Simulation summary

According to DFT (LDA), a two-dimensional structure of PbGeS2 (remark: doubtful: the cell and its end members may not have kept one structure) has an alloy formation energy referenced to the corresponding PbS and GeS sheets of 29.70 meV atom⁻¹.